Simulation summary

matlockite-type calcium hydride bromide, under biaxial strain of +1% in the (001) plane by SevenNet-l3i5+D3(BJ) (machine-learned potential) -> lowest optical phonon at the zone centre (negative if imaginary) 82.23 cm⁻¹
In2AlAs3 (I-4m2), -3% uniaxial strain along [110] by rev-vdW-DF2 -> energy relative to the unstrained cell 3.726 meV/atom, uniaxial stress, positive in tension -1.423 GPa
CaCdAsBr (Pmm2, #25), at 1 gigapascals by DFT-PBE -> lattice constant a 4.675 Å, lattice constant b 5.019 Å, lattice constant c 5.875 Å, density 3.701 g/cm³, mean distance to the nearest neighbour 2.700 Å, shortest distance from Cd to its first shell of neighbours 2.559 Å
W$_3$TeO$_{12}$ (Amm2, #38) by DFT-PBEsol (remark: doubtful) -> hole mass (harmonic mean over directions) 1.640 m_e
tungsten telluride (WTe$_2$), nanosheet, in-plane uniaxial ε = -1.6%, ⊥ shortest lattice translation by DFT (r2SCAN) -> calculated smallest direct gap 1.427 eV
MoSiAs (P4/nmm, #129) by DFT (r2SCAN) -> lowest optical phonon at the zone centre (negative if imaginary) 125.5 cm⁻¹
Cd$_4$Zn$_2$Se$_3$Te$_3$ (Cm, #8), -3.6% axial strain in the [010] direction by HSE06@PBE -> calculated smallest direct gap 1.000 eV
SbBN$_2$ (P$\bar{3}$m1, #164) by HSE06@PBE -> calculated smallest direct gap 2.948 eV
layered hexagonal scandium mononitride by PBEsol0 -> calculated smallest direct gap 2.913 eV [measured: ScN (rock-salt, Fm-3m): smallest direct gap 2.1 eV]
L12 AuCu$_3$, under biaxial strain of +0.8% in the (001) plane by BLYP -> density of states within about 0.2 eV of the Fermi level 0.293 states/eV per atom, energy relative to the unstrained cell 0.217 meV/atom, mean in-plane stress, positive in tension 0.714 GPa
Mg4PbSiO8 (F-43m), +2% biaxial strain in the (111) plane by DFT-PBEsol -> mean electron effective mass 0.23 electron masses
WMoO$_6$ (tungsten molybdenum oxide) (P4mm, #99) by SevenNet-l3i5 (machine-learned potential) (remark: without LO-TO splitting) -> highest zone-center phonon frequency 979 cm⁻¹
TaNbC$_2$ (tantalum niobium carbide) (P$\bar{6}$, #174), under biaxial strain of -2.4% in the (0001) plane by DFT (LDA) (remark: doubtful: the cell may not be fully relaxed) -> density of states within about 0.4 eV of the Fermi level 0.492 states/eV per atom
Mo$_4$S$_7$Se (P3m1, #156), (0001) biaxial strain, ε$_∥$ = -1.5%, ε$_⊥$ = 0 by DFT (LDA) -> mean electron effective mass 0.54 electron masses
calcium selenate (CaSeO$_4$) (P6$_2$22, #180) by MACE-MPA-0 (machine-learned potential) -> volume 17.2 Å³ per atom
GeSc$_2$Se$_2$Te$_2$ (R3m, #160), under biaxial strain of +3% in the (0001) plane by DFT (LDA) -> density of states within about 0.2 eV of the Fermi level 0.283 states/eV per atom
CaAl2HfO6 (I-42m) by SevenNet-l3i5 (machine-learned potential) -> volume 9.9 Å³ per atom
trisodium antimonide (Na$_3$Sb) (Fm$\bar{3}$m, #225), using the Na$_3$As cell parameters by HSEsol -> calculated smallest direct gap 1.827 eV [measured: Na3Sb (hexagonal, P63/mmc): band gap 1.1 eV (n-type photocathode)]
TiSnTe (titanium tin telluride) (P3m1, #156) by MACE-MPA-0 (machine-learned potential) -> volume 23.9 Å³ per atom
B2 AuCd (Pm$\bar{3}$m, #221) by rVV10 -> density of states within about 0.2 eV of the Fermi level 0.258 states/eV per atom, mean Fermi velocity 14.94 10⁵ m/s, elastic constant C11 90.50 GPa, elastic constant C12 90.33 GPa, elastic constant C44 35.64 GPa [measured: C11 90.3 GPa (bcc, single crystal, ordered), C12 82.9 GPa (bcc, single crystal, ordered), C44 43.9 GPa (bcc, single crystal, ordered)]
Ge$_3$Si (R$\bar{3}$m, #166), under biaxial strain of +1.5% in the (0001) plane by DFT-PBE -> lattice constant a 4.077 Å, lattice constant c 39.13 Å, density 4.351 g/cm³, mean distance to the nearest neighbour 2.457 Å, shortest distance from Si to its first shell of neighbours 2.365 Å, longest distance from Si to its first shell of neighbours 2.476 Å
α-rhodium sesquioxide, under biaxial strain of +0.75% in the (10$\bar{1}$0) plane by DFT-PBE -> volume 11.0 Å³ per atom
Sn4C3Ge (P3m1) by DFT-PBEsol -> lattice constant a 3.667 Å, lattice constant c 12.68 Å, density 6.560 g/cm³, mean distance to the nearest neighbour 2.240 Å, shortest distance from C to its first shell of neighbours 2.183 Å, longest distance from C to its first shell of neighbours 2.225 Å
RbKNb$_2$O$_6$ (rubidium potassium niobium oxide) (P4/mmm, #123), +1.6% axial strain in the [001] direction by DFT-PBEsol -> calculated smallest direct gap 1.521 eV